Calculations on InMnZrF7 in Cmcm with PBE+U yield a ΔEf of -3.35 eV atom⁻¹. Calculations on Zr3C in R-3c with PBEsol yield a bulk elastic modulus of 130 GPa. With PBE+D3(BJ), we obtain for monoclinic WMoO₄ in Cm a reciprocal of the direction-averaged inverse hole effective mass of 0.475 m₀. Calculations on Ta5CN4 in R-3m (at 3 GPa) with PBEsol yield a cell parameter a of 3.103 Å, a lattice parameter c of 37.88 Å, a volumetric mass density of 15.34 g/cm3, a nearest-neighbor distance averaged over all atoms of 2.177 Å, a minimum first-shell distance around Ta of 2.165 Å and a d_max from Ta to its first coordination shell of 2.244 Å.